r²SCAN predicts that beta-K2SO4-type barium orthosilicate has a Wulff shape elongation of 1.02, a Wulff shape flatness of 1.157, a dominant facet family's share of the equilibrium crystal shape (ECS) area of 24 %, an average surface energy of the equilibrium crystal shape of 0.79 J m-2, a formation energy of a 5-nanometer particle of -3.163 eV per atom and an equilibrium morphology sphericity of 0.94.